Computed values

Calculations on beryllium on the silicon site (BeSi) in α-quartz SiO2 (P3221, #154) (net spin 1 μB at charge -1 and 0 μB at charge -2) with HISS (remark: the carrier changes its orbital on the way; from an extrapolated curve; such barriers missed their lab check, and real ones can be far lower) yield a classical barrier for hole capture at charge state -2 (configuration-coordinate diagram) of 0.99 eV. With ωB97M-V//ωB97X-D3(BJ), we obtain for the gas-phase dissociative electron attachment e⁻ + Mo(NtBu)2(NH2) → Mo(NtBu)(NH2)⁻ + NtBu (remark: not checked against measurements) a thermochemical threshold E_th(0 K) of 3.75 eV. With r2SCAN meta-GGA, we obtain for rhombohedral Ni3Se2 (r2SCAN structure) a product of bulk resistivity and electron mean free path for current along a, with constant mean free path of 18.1 ×10⁻¹⁶ Ω m², a c-axis ρ₀λ figure of merit in the constant-mean-free-path approximation of 18.4 ×10⁻¹⁶ Ω m² and a resistivity-mean free path product ρλ in the constant-λ approximation (from the orientationally averaged conductivity) of 18.2 ×10⁻¹⁶ Ω m². With r2SCAN meta-GGA, we obtain for an O atom (bonded to 2 In and 2 Zn; 3.65 Å from the defect) at an O vacancy (charge +2; the missing O was bonded to 3 In and 1 Zn; nearest metals In at 2.4 Å, In at 2.5 Å, In at 2.6 Å, Zn at 2.8 Å and In at 3.5 Å) in In-Ga-Zn oxide (amorphous, 3:1:2 metal atomic ratio) (remark: not checked against measurements; a learned potential made the glass; without the cell's charged background, about 0.2 eV higher per unit of positive charge; with the core hole its sign may differ) an O 1s binding energy shift in the initial-state approximation, relative to the O mean in the pristine film of 0.27 eV and an initial-state O 1s core-level binding energy shift relative to the same atom in the defect-free structure of -0.09 eV. Calculations on an O atom (neighbours Ga at 1.81 Å (which has 4 O), Ga at 1.92 Å (5 O), In at 2.19 Å (6 O); 1.67 Å from the defect) at an O vacancy (charge +2; the missing O was bonded to 3 Ga; nearest metals Ga at 2.0 Å, Ga at 2.1 Å, Ga at 2.2 Å, Zn at 2.7 Å and Zn at 3.1 Å) in In-Ga-Zn oxide (amorphous, 1:2:1 metal atomic ratio) with LAK on r2SCAN geometries (remark: such values missed their lab check; a learned potential made the glass) yield a C_Q(¹⁷O) of 5.38 MHz and an electric-field-gradient (EFG) asymmetry η of 0.26. Calculations on the reactant complex of the gas-phase reaction C6H5NH2 + cyclo[OSiH2OSiH2] → C6H5NHSiH2OSiH2OH (singlet; second reactant: a molecular model of a siloxane ring of two Si; surface modeled: silica) with PW6B95-D3(BJ)//ωB97X-D3(BJ) (remark: not checked against measurements) yield an enthalpy change from the free reactants at 298 K of -35.8 kJ mol⁻¹. With r2SCAN + Landauer transport, we obtain for the C54 TiSi2(001)/TiSi2(001) interface with 3.4 N atoms/nm² (listed from the bottom up, close-packed rows parallel, with a the shortest axis and c the longest) (remark: this method missed its lab check on sharp joins of pure metals; an idealized interface) an area-normalized resistance of 1.23 fΩ m², a R̄ of 39.8 % and a conductance per area from the Landauer formula of 0.3244 ×10¹⁵ S/m². With transition-state theory with Eckart tunneling on r2SCAN-D4//ωB97X-D3(BJ), we obtain for the gas-phase reaction WCl5 + cyclo[NHSiH2NHSiH2] → W(NHSiH2NHSiH2Cl)Cl4 (second reactant: a molecular model of a silazane ring of two Si; surface modeled: silicon nitride) (remark: not checked against measurements; a structure keeps a stray imaginary mode; overstated, as the saddle lies below the reactants; strong spin-orbit coupling is left out) a log10 of the high-pressure-limit rate constant (cm³ molecule⁻¹ s⁻¹) at 100 °C of -9.6, a log10 of the high-pressure-limit rate constant (cm³ molecule⁻¹ s⁻¹) at 200 °C of -10.0, a log10 of the high-pressure-limit rate constant (cm³ molecule⁻¹ s⁻¹) at 300 °C of -10.7 and a log10 of the high-pressure-limit rate constant (cm³ molecule⁻¹ s⁻¹) at 400 °C of -11.4. Calculations on BH3 adsorbed on the clean Cu(111) surface (coverage 1.14 per nm², intact) with r2SCAN+rVV10 yield an adsorbate net charge from Bader analysis of -0.39 e and an adsorption-induced work function change of -0.03 eV. With r2SCAN+rVV10, we obtain for the reaction Si-O + H2O → Si-OH + H-O of one molecule with one Si-O bond in glassy Y2Si2O7 (at one 1.62 Å bond picked as typical, with the attacked Si bonded to 4 O, and the leaving O to 1 Si and 2 Y at angles of 96° and 122° to the bond) (remark: this method missed its lab check on reaction energies; a learned potential made the glass; other bonds change too; the search is unsure in glasses with a metal; the molecule splits at another bond first; the attacked bond doesn't fully break) a reaction energy relative to the gas-phase molecule and the pristine glass (negative = exothermic) of 0.96 eV. With PBE0-D3(BJ)//ωB97X-D3(BJ), we obtain for electron-impact cracking of AuI2 gas to AuI⁺ + I + 2e⁻ (remark: not checked against measurements) a thermochemical threshold E_th(0 K) of 11.08 eV. Calculations on the elementary step cyclo[CH2CH2CH2CH2CH2]* ⟶ cyclo[CH2CH2CH2CH2CH]* + H* on the Ni-terminated (100) facet of δ-Ni2Si in the cell setting b < a < c with rev-vdW-DF2 yield a length of the breaking C-H bond in the transition state of 1.68 Å, a rigid-slab imaginary frequency at the first-order saddle point, given as a positive number of 807 cm-1, a Bader charge on the adsorbate in the transition state (net) of -0.11 e and a ΔE_ZPE‡ for the forward reaction of -0.14 eV. Calculations on a pseudomorphic Ir film on Ag(111) with r2SCAN+rVV10 yield an ε = (a_∥ − a_0)/a_0, with a_0 from the film's own fcc (111) of 6.3 %. With ωB97M-V//ωB97X-D3(BJ), we obtain for the gas-phase dissociative ionization e⁻ + GeH3(iPr) → GeH2(iPr)⁺ + H + 2 e⁻ (remark: not checked against measurements) a thermochemical threshold E_th(0 K) of 10.58 eV. With DFT-LDA, we obtain for Gd/Nb co-doped tetragonal HfO2 (P42/nmc) with 6.25% Gd and 6.25% Nb on the cation sites (stress-free, one quasi-random Hf28Gd2Nb2O64 cell) (remark: the same calculation in r2SCAN+rVV10 missed its lab check; linear only in small fields) an average low-frequency dielectric constant at constant strain of 45.8, an ε_min^S (static, smallest principal value) of 21.9, an intermediate principal low-frequency dielectric constant at constant strain, ionic plus electronic of 48.7 and a largest principal static dielectric constant at fixed strain of 66.7. Calculations on the gas-phase dissociation (CH2SiCl2)2⁻ → C2H3Cl4Si2 (SMILES Cl[Si]1(Cl)[CH][Si](Cl)(Cl)C1) + H⁻ (parent molecule: 1,1,3,3-tetrachloro-1,3-disilacyclobutane) with ωB97M-V//ωB97X-D3(BJ) (remark: not checked against measurements) yield a dissociation energy at 0 K of 4.04 eV. Calculations on H interstitial in amorphous In-Zn-O (In:Zn = 5:1) (174-atom sample no. 4) with DD-PBE0 (remark: a learned potential made the glass; the activation energy is too high, to judge by measurements) yield a minimax barrier for long-range diffusion starting at the lowest-energy site, charge state +1 of 1.51 eV. With r2SCAN+rVV10, we obtain for one H2 molecule in porous organosilicate glass (SiCOH) with two methyl groups to three Si (modelled as Si27C18O45H54) (at one cell's bottleneck, centred 1.94 Å from the nearest atom of the undisturbed glass, closest contact H to H 2.32 Å) (remark: not checked against measurements; the glass is a bond-switching model; one of the path's saddles is unconfirmed, so the barrier may be too low) a permeation barrier (highest point on the lowest-barrier path through the glass, relative to the free gas) of 0.01 eV, a diffusion barrier (highest point on the lowest-barrier path through the glass, relative to the lowest-energy site) of 0.09 eV and a ΔZPE (permeation barrier) of 0.05 eV. Calculations on the model's 32 O atoms bonded to four Hf in the amorphous HfO2 in a stack of W(110)–amorphous HfO2–W(110) junction with O added at an areal density of 6.2 nm⁻² with PBEsol on r2SCAN geometries (remark: atoms' shifts narrowly missed their lab check; one small model of the interface; the stack has a lower, rebuilt form; the shift's zero is unsure by a few tenths of an eV) yield an average initial-state O 1s binding energy minus the mean value in the amorphous HfO2 layer 3–5.5 Å from the metal of 0.19 eV, a minimum O 1s initial-state CLS with respect to the average line position 3–5.5 Å from the metal in a-HfO2 of -0.27 eV and a maximum initial-state O 1s core-level shift relative to the mean line in amorphous HfO2 3 to 5.5 Å from the metal of 0.54 eV. Calculations on a free-standing Hf0.5Zr0.5O2 slab (parent phase: polar orthorhombic Pca21, orientation: (001), cation layers: 6) (polar axis c, Hf and Zr in alternate planes, at +3% biaxial strain, with 1 × (OH⁻ added on the positive face and H⁺ added on the negative face) per 28 Å² cell) with r2SCAN+rVV10 (remark: not checked against measurements) yield a mean bond distance to the cations for 2-coordinate OH on the negatively polarised face of 2.21 Å and an average net Bader charge of 2-fold cation-coordinated OH at the negative polar surface of -0.69 e. Calculations on a surface O atom (bonded to H and 2 Al, and to Ir of the adsorbate; donating 2 H bonds to O; level with the adsorbate-free surface's top heavy atom; one of 2 alike) beside the adsorbed product of the step O-H* + Ir(acac)3 → O-Ir(acac)2* + Hacac on hydroxyl-covered (0001) face of alpha-Al2O3 bearing 15.3 bridged OH groups per square nanometre (coverage 0.73 per nm²) with PBEsol ΔSCF on r2SCAN+rVV10 geometries (remark: its lab check passed, but had no case like this; the product may have lower forms) yield an O 1s BE (vs. E_vac of the adsorbate-free surface, one-point calibration to experiment) of 536.49 eV and a XPS chemical shift of O 1s from the substrate component of 2.15 eV. With r2SCAN meta-GGA, we obtain for InGaZnO4 (R3m) with Zr on 25% of the Ga sites (3.1×10²¹ cm⁻³) (crystal with Ga and Zn in separate layers, periodic array of neutral dopants, at the undoped r2SCAN lattice) (remark: not checked against measurements) an average linear lattice expansion if the cell were free to relax of 1.454 %, a c-axis lattice strain upon cell relaxation of 1.253 %, a relative linear expansion perpendicular to c expected on cell optimization of 1.555 %, a relative change in lattice parameter per unit dopant concentration of 4.74 Å3 and a theoretical band gap change due to dopant-induced lattice strain alone of -0.163 eV. Calculations on an In atom (bonded to 4 As at 2.62 to 2.63 Å; 2.2 Å into the In0.5Ga0.5As from the interface) in a stack of pseudomorphic In0.5Ga0.5As/InP(001) with r2SCAN ΔSCF on HSE06 geometries (remark: atoms' shifts narrowly missed their lab check; one small model of the interface; the alloy is an ordered stand-in) yield an In 3d binding energy shift relative to the average inside the In0.5Ga0.5As layer of 0.03 eV. Calculations on the reaction Mo(MeCp)(CO)2(NO) → O* + C8H7MoNO2* (Mo(MeCp)(CO)2(NO) = dicarbonyl(methylcyclopentadienyl)(nitrosyl)molybdenum) at a full inhibitor layer of acetic acid (bound by AcOH → C2H3O2* + ½ H2; 7.4 per nm²) on clean (110) surface of tungsten (1.48 nm² cell) with r2SCAN+rVV10 (remark: not checked against measurements; from a constrained structure, not a true saddle; the inhibitors move aside, over an unknown barrier) yield a transition-state energy relative to the separated reactants of 3.68 eV and an activation barrier from the adsorbed state of 4.21 eV.